Calculated properties

CoNi3Si8 in P4/mmm by PW91 -> density of states N(E) averaged over approximately E_F ± 0.4 eV 0.216 states/eV per atom